Relaxed structures from a DFT study of Ga at the Σ9 (221)[1-10] symmetric tilt grain boundary in bcc Mo

They can include metastable forms and reference structures, such as a clean host or a free molecule. Learned potentials proposed many of the starting structures, and made any amorphous part.

A periodic cell (1 Ga and 143 Mo atoms), relaxed in r2SCAN with the first 21 atoms held:
144
Lattice="6.6838 6.6838 0 -6.6838 6.6838 0 0 0 25.7116" pbc="T T T"
Mo -2.228 5.874 0.525
Mo 2.228 5.874 0.525
Mo 0 12.558 0.525
Mo 0 4.36 0.55
Mo -2.228 11.044 0.55
Mo 2.228 11.044 0.55
Mo -2.228 2.847 0.97
Mo 2.228 2.847 0.97
Mo 0 9.531 0.97
Mo 0 1.44 1.784
Mo -2.228 8.124 1.784
Mo 2.228 8.124 1.784
Mo -2.228 5.255 23.908
Mo 2.228 5.255 23.908
Mo 0 11.939 23.908
Mo -4.456 6.87 24.622
Mo 0 6.87 24.622
Mo 4.456 6.87 24.622
Mo 0 1.664 24.924
Mo -2.228 8.348 24.924
Mo 2.228 8.348 24.924
Mo -4.455 6.613 2.283
Mo 0.001 6.612 2.281
Mo 4.456 6.612 2.282
Mo -2.228 5.049 2.84
Mo 2.228 5.048 2.839
Mo 0.001 11.733 2.84
Mo 0 3.601 3.253
Mo -2.226 10.285 3.252
Mo 2.228 10.284 3.253
Mo -4.455 8.804 3.809
Mo 0 8.804 3.807
Mo 4.458 8.803 3.807
Mo 0 0.651 4.372
Mo -2.227 7.335 4.371
Mo 2.228 7.337 4.371
Mo -4.455 5.834 4.88
Mo 0.001 5.832 4.879
Mo 4.456 5.832 4.879
Mo -2.229 4.343 5.395
Mo 2.228 4.341 5.394
Mo 0.001 11.027 5.395
Mo -0.001 2.859 5.924
Mo -2.226 9.542 5.924
Mo 2.229 9.542 5.922
Mo -4.456 8.062 6.446
Mo -0.002 8.059 6.447
Mo 4.458 8.059 6.447
Mo -2.225 6.567 6.978
Mo 2.229 6.566 6.98
Mo -0.001 13.251 6.979
Mo -4.454 5.09 7.51
Mo 0.002 5.086 7.502
Mo 4.457 5.086 7.503
Mo -2.231 3.593 8.025
Mo 2.229 3.594 8.024
Mo 0.005 10.277 8.025
Mo -0.001 2.119 8.544
Mo -2.226 8.803 8.544
Mo 2.229 8.808 8.531
Mo -4.455 7.298 9.081
Mo 0.001 7.302 9.082
Mo 4.457 7.303 9.082
Mo -2.218 5.826 9.603
Mo 2.228 5.834 9.589
Mo -0.008 12.511 9.602
Mo 0 4.35 10.157
Mo -2.226 11.034 10.156
Mo 2.229 11.038 10.172
Mo 2.229 2.862 10.646
Mo -2.235 2.861 10.657
Mo 0.007 9.545 10.658
Mo 2.231 8.114 11.014
Mo 0.006 1.442 11.057
Mo -2.229 8.124 11.057
Mo -4.455 6.506 11.758
Mo 0.04 6.515 11.787
Mo 4.418 6.516 11.787
Mo -2.206 5.044 12.079
Mo 2.229 5.037 12.084
Mo -0.019 11.729 12.079
Mo -0.008 0.791 13.383
Mo -2.213 2.321 13.416
Mo 2.229 2.31 13.399
Ga 2.228 7.429 13.365
Mo -2.219 7.475 13.383
Mo -0.013 9.005 13.416
Mo -0.032 3.817 13.8
Mo -2.198 10.5 13.797
Mo 2.228 10.456 13.814
Mo 2.227 5.197 14.649
Mo -2.244 5.229 14.653
Mo 0.013 11.913 14.653
Mo -4.456 6.737 15.13
Mo 0.045 6.745 15.091
Mo 4.412 6.745 15.092
Mo 0.003 1.62 15.695
Mo -2.233 8.304 15.696
Mo 2.227 8.307 15.695
Mo -2.232 3.063 16.103
Mo 2.227 3.06 16.111
Mo 0.003 9.748 16.103
Mo -4.457 4.546 16.659
Mo -0.01 4.55 16.655
Mo 4.464 4.55 16.655
Mo -2.217 6.024 17.214
Mo 2.226 6.023 17.226
Mo -0.014 12.708 17.214
Mo -4.457 7.512 17.731
Mo 0.002 7.52 17.721
Mo 4.452 7.521 17.721
Mo 0 2.335 18.24
Mo -2.23 9.019 18.24
Mo 2.227 9.015 18.25
Mo -2.231 3.815 18.773
Mo 2.227 3.816 18.767
Mo 0.001 10.499 18.773
Mo -4.457 5.301 19.288
Mo -0.002 5.301 19.295
Mo 4.455 5.301 19.294
Mo -0.005 0.109 19.83
Mo -2.225 6.793 19.83
Mo 2.227 6.79 19.827
Mo -0.001 8.277 20.349
Mo 4.457 8.277 20.349
Mo -4.456 8.276 20.353
Mo 0 3.088 20.869
Mo -2.229 9.772 20.869
Mo 2.227 9.771 20.874
Mo -2.23 4.565 21.387
Mo 2.227 4.564 21.387
Mo 0.001 11.248 21.386
Mo -4.457 6.066 21.932
Mo 0 6.064 21.936
Mo 4.454 6.064 21.936
Mo -0.001 0.859 22.446
Mo -2.228 7.542 22.446
Mo 2.227 7.543 22.444
Mo -2.227 2.339 23.014
Mo 2.227 2.34 23.012
Mo -0.002 9.023 23.015
Mo -0.002 3.827 23.494
Mo -2.229 10.511 23.493
Mo 2.227 10.51 23.492

A periodic cell (1 Ga and 143 Mo atoms), relaxed in r2SCAN with the first 21 atoms held:
144
Lattice="6.6838 6.6838 0 -6.6838 6.6838 0 0 0 25.7116" pbc="T T T"
Mo -2.228 5.874 0.525
Mo 2.228 5.874 0.525
Mo 0 12.558 0.525
Mo 0 4.36 0.55
Mo -2.228 11.044 0.55
Mo 2.228 11.044 0.55
Mo -2.228 2.847 0.97
Mo 2.228 2.847 0.97
Mo 0 9.531 0.97
Mo 0 1.44 1.784
Mo -2.228 8.124 1.784
Mo 2.228 8.124 1.784
Mo -2.228 5.255 23.908
Mo 2.228 5.255 23.908
Mo 0 11.939 23.908
Mo -4.456 6.87 24.622
Mo 0 6.87 24.622
Mo 4.456 6.87 24.622
Mo 0 1.664 24.924
Mo -2.228 8.348 24.924
Mo 2.228 8.348 24.924
Mo -4.455 6.613 2.277
Mo 0 6.615 2.279
Mo 4.454 6.614 2.277
Mo -2.228 5.052 2.842
Mo 2.228 5.052 2.842
Mo 0.001 11.736 2.843
Mo -2.226 10.287 3.249
Mo 2.227 10.286 3.249
Mo 0.001 3.604 3.252
Mo -4.457 8.809 3.808
Mo 0 8.807 3.808
Mo 4.457 8.808 3.809
Mo 0 0.656 4.362
Mo -2.23 7.339 4.369
Mo 2.228 7.338 4.369
Mo -4.457 5.838 4.885
Mo -0.001 5.836 4.879
Mo 4.458 5.838 4.883
Mo -2.233 4.344 5.393
Mo 2.231 4.344 5.393
Mo -0.001 11.027 5.396
Mo 0 2.863 5.927
Mo -2.23 9.545 5.925
Mo 2.229 9.545 5.924
Mo -4.462 8.064 6.445
Mo -0.001 8.061 6.444
Mo 4.459 8.064 6.445
Mo -2.231 6.572 6.984
Mo 2.231 6.571 6.984
Mo -0.001 13.256 6.984
Mo -4.461 5.089 7.513
Mo 0 5.086 7.498
Mo 4.463 5.09 7.513
Mo -2.241 3.603 8.033
Mo 2.24 3.602 8.033
Mo -0.001 10.28 8.012
Mo -0.001 2.131 8.542
Mo -2.237 8.802 8.531
Mo 2.236 8.802 8.531
Mo -4.463 7.314 9.087
Mo 0 7.286 9.067
Mo 4.462 7.314 9.087
Mo -2.237 5.83 9.596
Mo 2.234 5.829 9.596
Mo 0 12.534 9.59
Mo -0.001 4.355 10.173
Mo -2.185 11.045 10.187
Mo 2.181 11.044 10.188
Mo -2.244 2.886 10.649
Mo 2.243 2.885 10.649
Mo -0.001 9.489 10.594
Mo 0 1.493 11.048
Mo -2.233 8.123 11.052
Mo 2.235 8.124 11.052
Mo -4.44 6.549 11.77
Mo 0 6.496 11.758
Mo 4.439 6.552 11.768
Mo -2.25 5.04 12.091
Mo 2.248 5.04 12.091
Ga -0.002 11.588 12.092
Mo -0.001 0.738 13.317
Mo -2.22 2.309 13.409
Mo 2.218 2.309 13.409
Mo -2.208 7.472 13.382
Mo 2.206 7.471 13.382
Mo -0.001 9.008 13.361
Mo -0.001 3.806 13.802
Mo -2.252 10.496 13.797
Mo 2.252 10.494 13.799
Mo 0 11.899 14.636
Mo -2.221 5.219 14.655
Mo 2.221 5.219 14.656
Mo -4.44 6.73 15.112
Mo -0.001 6.749 15.131
Mo 4.44 6.732 15.113
Mo -0.001 1.608 15.647
Mo -2.226 8.309 15.692
Mo 2.225 8.309 15.692
Mo -2.225 3.057 16.096
Mo 2.224 3.057 16.096
Mo -0.001 9.762 16.102
Mo 0 4.537 16.659
Mo -4.461 4.551 16.653
Mo 4.46 4.551 16.653
Mo -2.228 6.019 17.221
Mo 2.225 6.019 17.22
Mo -0.002 12.719 17.218
Mo -4.46 7.521 17.721
Mo 0 7.521 17.73
Mo 4.458 7.522 17.721
Mo -0.002 2.329 18.237
Mo -2.229 9.016 18.244
Mo 2.226 9.017 18.244
Mo -2.229 3.814 18.771
Mo 2.228 3.813 18.771
Mo 0 10.501 18.771
Mo -4.459 5.303 19.292
Mo -0.001 5.299 19.293
Mo 4.456 5.302 19.293
Mo -0.001 0.107 19.829
Mo -2.231 6.793 19.83
Mo 2.23 6.793 19.83
Mo -4.455 8.277 20.353
Mo 0 8.276 20.352
Mo 4.455 8.277 20.352
Mo 0 3.086 20.864
Mo -2.228 9.772 20.866
Mo 2.226 9.772 20.867
Mo -2.228 4.563 21.387
Mo 2.227 4.564 21.387
Mo -0.001 11.249 21.387
Mo -4.457 6.064 21.934
Mo -0.001 6.063 21.932
Mo 4.455 6.063 21.933
Mo -0.001 0.86 22.446
Mo -2.229 7.542 22.446
Mo 2.227 7.542 22.445
Mo -2.228 2.339 23.006
Mo 2.227 2.339 23.007
Mo -0.001 9.022 23.008
Mo -0.001 3.825 23.493
Mo -2.229 10.509 23.492
Mo 2.227 10.509 23.493

A periodic cell (1 Ga and 144 Mo atoms), relaxed in r2SCAN with the first 21 atoms held:
145
Lattice="6.6838 6.6838 0 -6.6838 6.6838 0 0 0 25.7116" pbc="T T T"
Mo -2.228 5.874 0.525
Mo 2.228 5.874 0.525
Mo 0 12.558 0.525
Mo 0 4.36 0.55
Mo -2.228 11.044 0.55
Mo 2.228 11.044 0.55
Mo -2.228 2.847 0.97
Mo 2.228 2.847 0.97
Mo 0 9.531 0.97
Mo 0 1.44 1.784
Mo -2.228 8.124 1.784
Mo 2.228 8.124 1.784
Mo -2.228 5.255 23.908
Mo 2.228 5.255 23.908
Mo 0 11.939 23.908
Mo -4.456 6.87 24.622
Mo 0 6.87 24.622
Mo 4.456 6.87 24.622
Mo 0 1.664 24.924
Mo -2.228 8.348 24.924
Mo 2.228 8.348 24.924
Mo -4.456 6.604 2.261
Mo 0.002 6.603 2.261
Mo 4.457 6.603 2.263
Mo -2.228 5.034 2.823
Mo 2.227 5.033 2.82
Mo 0.002 11.716 2.82
Mo -0.002 3.589 3.236
Mo -2.228 10.272 3.232
Mo 2.232 10.273 3.236
Mo -4.458 8.786 3.784
Mo 0.003 8.786 3.783
Mo 4.457 8.789 3.782
Mo 0 0.631 4.346
Mo -2.229 7.313 4.343
Mo 2.228 7.315 4.345
Mo -4.457 5.806 4.849
Mo 0.001 5.806 4.849
Mo 4.456 5.813 4.84
Mo -2.228 4.318 5.366
Mo 2.221 4.312 5.359
Mo 0.007 10.995 5.359
Mo -0.007 2.827 5.889
Mo -2.228 9.508 5.879
Mo 2.235 9.511 5.89
Mo -4.463 8.021 6.407
Mo 0.007 8.021 6.406
Mo 4.456 8.035 6.412
Mo -2.228 6.52 6.937
Mo 2.229 6.536 6.938
Mo 0 13.22 6.939
Mo 4.457 5.064 7.415
Mo -4.458 5.042 7.472
Mo 0.004 5.042 7.473
Mo 2.212 3.546 7.959
Mo -2.228 3.551 7.993
Mo 0.017 10.23 7.959
Mo -2.227 8.742 8.433
Mo -0.001 2.072 8.507
Mo 2.229 8.756 8.506
Mo -4.472 7.244 9.031
Mo 0.018 7.243 9.03
Mo 4.456 7.278 9.039
Mo -2.228 5.734 9.542
Mo 2.221 5.792 9.561
Mo 0.007 12.475 9.561
Mo -2.227 11.027 9.87
Mo 0.011 4.298 10.146
Mo 2.217 10.982 10.145
Mo -2.229 2.811 10.607
Mo 2.221 2.792 10.568
Mo 0.005 9.476 10.569
Mo -2.228 7.88 10.905
Mo 0.012 1.397 11.036
Mo 2.218 8.082 11.037
Mo 4.457 6.49 11.718
Mo -4.462 6.425 11.789
Mo 0.008 6.426 11.787
Mo -2.226 4.973 12.079
Mo 2.262 4.989 12.071
Ga -2.228 10.079 12.123
Mo -0.034 11.673 12.071
Mo -0.016 0.819 13.382
Mo -2.228 2.329 13.425
Mo 2.189 2.35 13.432
Mo 2.245 7.501 13.382
Mo -2.227 7.612 13.376
Mo 0.039 9.036 13.433
Mo -0.01 3.862 13.874
Mo 2.236 10.544 13.873
Mo -2.228 10.647 14.439
Mo -2.229 5.305 14.63
Mo 2.184 5.299 14.708
Mo 0.041 11.984 14.708
Mo -4.452 6.801 15.161
Mo -0.003 6.803 15.16
Mo 4.456 6.822 15.178
Mo 0 1.668 15.71
Mo 2.227 8.352 15.709
Mo -2.229 8.34 15.753
Mo -2.229 3.121 16.13
Mo 2.185 3.106 16.194
Mo 0.043 9.789 16.194
Mo -4.438 4.595 16.697
Mo -0.019 4.595 16.697
Mo 4.455 4.625 16.821
Mo -2.229 6.06 17.247
Mo 2.216 6.077 17.275
Mo 0.009 12.761 17.275
Mo -4.455 7.566 17.77
Mo -0.002 7.566 17.77
Mo 4.455 7.587 17.775
Mo -0.015 2.371 18.287
Mo -2.229 9.046 18.308
Mo 2.24 9.054 18.287
Mo -2.229 3.864 18.808
Mo 2.211 3.852 18.823
Mo 0.015 10.536 18.823
Mo -4.455 5.333 19.33
Mo -0.004 5.333 19.33
Mo 4.455 5.343 19.355
Mo 0.002 0.146 19.867
Mo -2.229 6.823 19.864
Mo 2.224 6.831 19.867
Mo -4.459 8.303 20.385
Mo 0.003 8.304 20.386
Mo 4.456 8.308 20.392
Mo -0.007 3.114 20.898
Mo -2.229 9.797 20.902
Mo 2.233 9.798 20.899
Mo -2.229 4.587 21.409
Mo 2.225 4.585 21.416
Mo 0.001 11.269 21.417
Mo -4.456 6.084 21.958
Mo -0.001 6.084 21.957
Mo 4.455 6.086 21.96
Mo 0 0.875 22.465
Mo -2.229 7.558 22.465
Mo 2.226 7.558 22.465
Mo -2.228 2.355 23.033
Mo 2.227 2.354 23.03
Mo 0 9.038 23.029
Mo -0.003 3.834 23.511
Mo -2.229 10.516 23.514
Mo 2.228 10.517 23.511

A periodic cell (1 Ga and 143 Mo atoms), relaxed in r2SCAN with the first 21 atoms held:
144
Lattice="6.6838 6.6838 0 -6.6838 6.6838 0 0 0 25.7116" pbc="T T T"
Mo -2.228 5.874 0.525
Mo 2.228 5.874 0.525
Mo 0 12.558 0.525
Mo 0 4.36 0.55
Mo -2.228 11.044 0.55
Mo 2.228 11.044 0.55
Mo -2.228 2.847 0.97
Mo 2.228 2.847 0.97
Mo 0 9.531 0.97
Mo 0 1.44 1.784
Mo -2.228 8.124 1.784
Mo 2.228 8.124 1.784
Mo -2.228 5.255 23.908
Mo 2.228 5.255 23.908
Mo 0 11.939 23.908
Mo -4.456 6.87 24.622
Mo 0 6.87 24.622
Mo 4.456 6.87 24.622
Mo 0 1.664 24.924
Mo -2.228 8.348 24.924
Mo 2.228 8.348 24.924
Mo -4.455 6.602 2.279
Mo 0.001 6.6 2.274
Mo 4.456 6.599 2.276
Mo -2.23 5.031 2.839
Mo 2.228 5.027 2.837
Mo 0.002 11.715 2.839
Mo 2.228 10.267 3.248
Mo -0.002 3.583 3.255
Mo -2.226 10.266 3.256
Mo -4.456 8.777 3.809
Mo -0.001 8.777 3.814
Mo 4.459 8.777 3.814
Mo -0.002 0.619 4.368
Mo -2.227 7.303 4.368
Mo 2.227 7.302 4.367
Mo -4.456 5.802 4.89
Mo -0.003 5.796 4.879
Mo 4.458 5.796 4.879
Mo -2.234 4.305 5.392
Mo 2.227 4.3 5.394
Mo 0.005 10.989 5.392
Mo 0.004 2.815 5.931
Mo -2.232 9.499 5.931
Mo 2.228 9.503 5.912
Mo -4.457 8.004 6.443
Mo -0.005 8.012 6.439
Mo 4.46 8.012 6.44
Mo -2.217 6.517 6.998
Mo 2.227 6.507 6.961
Mo -0.012 13.201 6.998
Mo -4.455 5.037 7.515
Mo -0.017 5.028 7.5
Mo 4.473 5.028 7.5
Mo -2.227 3.533 8.032
Mo 2.228 3.527 8.025
Mo -0.002 10.216 8.032
Mo 2.228 8.768 8.448
Mo -0.009 2.057 8.534
Mo -2.22 8.741 8.534
Mo -4.456 7.232 9.099
Mo 0.035 7.226 9.118
Mo 4.42 7.227 9.117
Mo 2.228 5.69 9.543
Mo -2.231 5.765 9.614
Mo 0.003 12.449 9.614
Mo -0.025 4.257 10.179
Mo -2.202 10.942 10.18
Mo 2.227 10.958 10.174
Mo 2.227 2.771 10.625
Mo -2.254 2.788 10.673
Mo 0.023 9.472 10.674
Ga 2.227 7.922 10.822
Mo -0.017 1.381 11.036
Mo -2.211 8.066 11.035
Mo -4.454 6.439 11.827
Mo 0.041 6.421 11.875
Mo 4.417 6.423 11.873
Mo 2.229 4.958 12.028
Mo -2.224 4.979 12.096
Mo -0.002 11.665 12.096
Mo 2.231 7.719 13.273
Mo -0.002 0.849 13.369
Mo 2.229 2.378 13.418
Mo -2.219 7.534 13.368
Mo -2.196 2.411 13.477
Mo -0.028 9.096 13.477
Mo 0.001 3.896 13.838
Mo -2.229 10.58 13.835
Mo 2.229 10.612 13.841
Mo 2.229 5.386 14.551
Mo -2.227 5.323 14.655
Mo -0.001 12.007 14.656
Mo -4.454 6.811 15.149
Mo 0.008 6.821 15.125
Mo 4.451 6.821 15.125
Mo 0.01 1.685 15.694
Mo -2.238 8.369 15.693
Mo 2.229 8.357 15.66
Mo -2.225 3.137 16.109
Mo 2.229 3.15 16.088
Mo -0.002 9.821 16.109
Mo -4.456 4.609 16.677
Mo 0.016 4.621 16.653
Mo 4.44 4.621 16.653
Mo -2.226 6.084 17.229
Mo 2.228 6.087 17.198
Mo -0.003 12.768 17.229
Mo -4.456 7.582 17.737
Mo 0.003 7.584 17.726
Mo 4.453 7.584 17.726
Mo 0.002 2.389 18.246
Mo -2.23 9.073 18.246
Mo 2.228 9.069 18.244
Mo -2.222 3.867 18.777
Mo 2.228 3.868 18.772
Mo -0.005 10.551 18.776
Mo -4.457 5.349 19.301
Mo 0.005 5.349 19.291
Mo 4.45 5.349 19.291
Mo -0.001 0.153 19.833
Mo -2.227 6.837 19.833
Mo 2.228 6.835 19.828
Mo -4.455 8.317 20.356
Mo 0.001 8.313 20.355
Mo 4.456 8.314 20.356
Mo 0.001 3.122 20.871
Mo -2.229 9.806 20.871
Mo 2.227 9.805 20.868
Mo -2.227 4.594 21.386
Mo 2.228 4.595 21.385
Mo -0.002 11.277 21.386
Mo -4.457 6.087 21.936
Mo 0 6.088 21.936
Mo 4.455 6.088 21.936
Mo 0 0.879 22.449
Mo -2.228 7.562 22.448
Mo 2.227 7.562 22.447
Mo -2.228 2.356 23.008
Mo 2.228 2.354 23.01
Mo 0 9.04 23.008
Mo 0 3.836 23.493
Mo -2.229 10.52 23.494
Mo 2.227 10.519 23.493

A periodic cell (1 Ga and 143 Mo atoms), relaxed in r2SCAN with the first 21 atoms held:
144
Lattice="6.6838 6.6838 0 -6.6838 6.6838 0 0 0 25.7116" pbc="T T T"
Mo -2.228 5.874 0.525
Mo 2.228 5.874 0.525
Mo 0 12.558 0.525
Mo 0 4.36 0.55
Mo -2.228 11.044 0.55
Mo 2.228 11.044 0.55
Mo -2.228 2.847 0.97
Mo 2.228 2.847 0.97
Mo 0 9.531 0.97
Mo 0 1.44 1.784
Mo -2.228 8.124 1.784
Mo 2.228 8.124 1.784
Mo -2.228 5.255 23.908
Mo 2.228 5.255 23.908
Mo 0 11.939 23.908
Mo -4.456 6.87 24.622
Mo 0 6.87 24.622
Mo 4.456 6.87 24.622
Mo 0 1.664 24.924
Mo -2.228 8.348 24.924
Mo 2.228 8.348 24.924
Mo -4.455 6.614 2.269
Mo 0 6.61 2.278
Mo 4.456 6.611 2.278
Mo -2.229 5.049 2.844
Mo 2.228 5.044 2.84
Mo 0.001 11.733 2.843
Mo -2.227 10.281 3.25
Mo -0.001 3.597 3.25
Mo 2.228 10.283 3.251
Mo -4.455 8.799 3.811
Mo -0.001 8.8 3.805
Mo 4.459 8.801 3.805
Mo 0 0.645 4.37
Mo -2.228 7.33 4.37
Mo 2.228 7.33 4.369
Mo -4.456 5.828 4.879
Mo 0.005 5.829 4.881
Mo 4.452 5.829 4.881
Mo -2.225 4.333 5.387
Mo 2.228 4.334 5.389
Mo -0.002 11.017 5.387
Mo -0.005 2.856 5.929
Mo -2.221 9.54 5.929
Mo 2.229 9.533 5.91
Mo -4.456 8.058 6.436
Mo -0.003 8.052 6.444
Mo 4.459 8.052 6.444
Mo -2.225 6.564 6.971
Mo 2.229 6.563 6.987
Mo -0.002 13.248 6.971
Mo -4.455 5.076 7.484
Mo 0.007 5.081 7.502
Mo 4.453 5.081 7.502
Mo -2.249 3.589 8.03
Mo 2.23 3.58 8.023
Mo 0.022 10.272 8.028
Mo 0.014 2.111 8.528
Mo -2.238 8.795 8.528
Mo 2.228 8.793 8.526
Mo -4.454 7.268 9.076
Mo -0.01 7.287 9.081
Mo 4.468 7.287 9.08
Mo -2.225 5.823 9.578
Mo 2.229 5.832 9.604
Mo -0.001 12.506 9.578
Mo 0 4.345 10.16
Mo -2.224 11.028 10.161
Ga 2.23 10.984 10.219
Mo -2.175 2.82 10.625
Mo 2.229 2.873 10.641
Mo -0.049 9.504 10.627
Mo 2.23 8.143 11.043
Mo 0.009 1.435 11.051
Mo -2.232 8.119 11.052
Mo -0.021 6.477 11.791
Mo 4.479 6.479 11.789
Mo -4.454 6.552 11.762
Mo -2.306 5.014 12.035
Mo 0.082 11.697 12.035
Mo 2.23 5.035 12.081
Mo -0.007 0.804 13.373
Mo -2.236 2.32 13.399
Mo 2.227 2.324 13.413
Mo -2.222 7.49 13.374
Mo 2.229 7.492 13.378
Mo 0.004 9.003 13.4
Mo -0.008 3.837 13.79
Mo -2.226 10.521 13.79
Mo 2.225 10.503 13.906
Mo -2.218 5.235 14.632
Mo 2.225 5.236 14.646
Mo -0.017 11.918 14.633
Mo 0.003 6.748 15.137
Mo 4.45 6.747 15.136
Mo -4.458 6.751 15.122
Mo -0.003 1.631 15.687
Mo -2.23 8.314 15.689
Mo 2.225 8.31 15.697
Mo -2.221 3.077 16.106
Mo 2.226 3.079 16.101
Mo -0.011 9.762 16.107
Mo -4.458 4.562 16.65
Mo -0.001 4.56 16.661
Mo 4.451 4.559 16.662
Mo -2.232 6.029 17.22
Mo 2.225 6.03 17.226
Mo -0.002 12.714 17.22
Mo -4.458 7.532 17.728
Mo -0.003 7.533 17.733
Mo 4.454 7.533 17.732
Mo -0.001 2.34 18.245
Mo -2.232 9.024 18.245
Mo 2.226 9.027 18.246
Mo -2.231 3.826 18.774
Mo 2.225 3.826 18.776
Mo -0.001 10.509 18.774
Mo -4.459 5.31 19.296
Mo -0.004 5.308 19.297
Mo 4.455 5.308 19.297
Mo -0.001 0.117 19.831
Mo -2.231 6.801 19.831
Mo 2.226 6.801 19.834
Mo -4.457 8.283 20.355
Mo -0.002 8.283 20.355
Mo 4.456 8.283 20.355
Mo -0.001 3.093 20.871
Mo -2.229 9.778 20.87
Mo 2.226 9.777 20.871
Mo -2.229 4.568 21.389
Mo 2.226 4.57 21.389
Mo -0.001 11.252 21.389
Mo -4.457 6.067 21.935
Mo -0.002 6.069 21.936
Mo 4.455 6.069 21.936
Mo -0.001 0.862 22.446
Mo -2.23 7.545 22.446
Mo 2.226 7.546 22.448
Mo -2.228 2.342 23.011
Mo 2.227 2.342 23.011
Mo -0.002 9.026 23.011
Mo -0.002 3.828 23.494
Mo -2.23 10.511 23.495
Mo 2.226 10.511 23.494

A periodic cell (1 Ga and 143 Mo atoms), relaxed in r2SCAN with the first 21 atoms held:
144
Lattice="6.6838 6.6838 0 -6.6838 6.6838 0 0 0 25.7116" pbc="T T T"
Mo -2.228 5.874 0.525
Mo 2.228 5.874 0.525
Mo 0 12.558 0.525
Mo 0 4.36 0.55
Mo -2.228 11.044 0.55
Mo 2.228 11.044 0.55
Mo -2.228 2.847 0.97
Mo 2.228 2.847 0.97
Mo 0 9.531 0.97
Mo 0 1.44 1.784
Mo -2.228 8.124 1.784
Mo 2.228 8.124 1.784
Mo -2.228 5.255 23.908
Mo 2.228 5.255 23.908
Mo 0 11.939 23.908
Mo -4.456 6.87 24.622
Mo 0 6.87 24.622
Mo 4.456 6.87 24.622
Mo 0 1.664 24.924
Mo -2.228 8.348 24.924
Mo 2.228 8.348 24.924
Mo -4.456 6.61 2.279
Mo 0.001 6.61 2.281
Mo 4.456 6.611 2.279
Mo -2.229 5.045 2.839
Mo 2.228 5.045 2.839
Mo -0.001 11.729 2.839
Mo 0.001 3.597 3.252
Mo -2.228 10.28 3.252
Mo 2.228 10.281 3.252
Mo -4.455 8.799 3.807
Mo 0 8.799 3.808
Mo 4.456 8.799 3.807
Mo -0.001 0.644 4.369
Mo -2.229 7.328 4.37
Mo 2.228 7.329 4.371
Mo -4.456 5.827 4.879
Mo 0 5.826 4.878
Mo 4.456 5.827 4.879
Mo -2.229 4.334 5.392
Mo 2.228 4.334 5.392
Mo -0.001 11.018 5.394
Mo 0 2.85 5.92
Mo -2.227 9.534 5.922
Mo 2.227 9.534 5.922
Mo -4.455 8.051 6.445
Mo -0.001 8.051 6.445
Mo 4.454 8.051 6.445
Mo -2.227 6.56 6.98
Mo 2.227 6.56 6.98
Mo 0 13.242 6.978
Mo -4.457 5.076 7.502
Mo 0.001 5.076 7.502
Mo 4.458 5.076 7.503
Mo -2.23 3.582 8.016
Mo 2.23 3.582 8.016
Mo 0.001 10.267 8.019
Mo 0 2.106 8.533
Mo -2.224 8.791 8.541
Mo 2.225 8.791 8.542
Mo -4.455 7.291 9.082
Mo 0 7.294 9.091
Mo 4.455 7.29 9.082
Mo -2.228 5.813 9.594
Mo 2.228 5.813 9.594
Mo 0 12.499 9.598
Mo 0 4.333 10.145
Mo -2.226 11.021 10.163
Mo 2.225 11.02 10.164
Mo -2.226 2.848 10.636
Mo 2.226 2.849 10.638
Mo -0.001 9.538 10.661
Mo 0 1.424 11.046
Mo -2.237 8.106 11.06
Mo 2.239 8.105 11.06
Mo -4.443 6.49 11.771
Mo 0 6.491 11.765
Mo 4.444 6.492 11.77
Mo -2.216 5.013 12.065
Mo 2.216 5.014 12.066
Mo 0 11.713 12.08
Mo 0 0.813 13.38
Mo -2.235 2.316 13.405
Mo 2.232 2.313 13.404
Mo -2.199 7.499 13.4
Mo 2.199 7.497 13.401
Mo 0 9.018 13.391
Mo -2.236 10.536 13.8
Mo 2.23 10.536 13.803
Mo -0.002 3.852 13.881
Mo -2.259 5.228 14.64
Mo 2.258 5.226 14.641
Mo -0.003 11.93 14.649
Ga -0.001 6.771 15.025
Mo -4.455 6.748 15.145
Mo 4.454 6.747 15.146
Mo -0.001 1.631 15.692
Mo -2.237 8.315 15.718
Mo 2.237 8.316 15.717
Mo -2.244 3.073 16.111
Mo 2.243 3.072 16.112
Mo -0.001 9.742 16.099
Mo -0.001 4.554 16.643
Mo -4.464 4.556 16.662
Mo 4.462 4.555 16.664
Mo -2.2 6.036 17.208
Mo 2.196 6.037 17.209
Mo -0.002 12.708 17.223
Mo -4.462 7.532 17.733
Mo -0.001 7.542 17.739
Mo 4.461 7.532 17.733
Mo -0.001 2.344 18.238
Mo -2.23 9.029 18.257
Mo 2.227 9.029 18.256
Mo -2.23 3.824 18.772
Mo 2.227 3.824 18.772
Mo 0 10.51 18.779
Mo -4.449 5.311 19.288
Mo -0.001 5.306 19.297
Mo 4.445 5.312 19.288
Mo -0.001 0.11 19.837
Mo -2.23 6.799 19.832
Mo 2.228 6.799 19.832
Mo -4.461 8.284 20.352
Mo 0 8.281 20.353
Mo 4.461 8.284 20.352
Mo -0.002 3.093 20.869
Mo -2.228 9.775 20.87
Mo 2.227 9.776 20.87
Mo -2.229 4.568 21.387
Mo 2.227 4.568 21.387
Mo -0.001 11.25 21.384
Mo -4.455 6.066 21.938
Mo 0 6.069 21.932
Mo 4.453 6.065 21.938
Mo -0.001 0.86 22.447
Mo -2.228 7.546 22.442
Mo 2.226 7.546 22.442
Mo -2.229 2.341 23.012
Mo 2.228 2.341 23.012
Mo -0.001 9.028 23.022
Mo -0.001 3.827 23.494
Mo -2.229 10.511 23.493
Mo 2.226 10.512 23.493
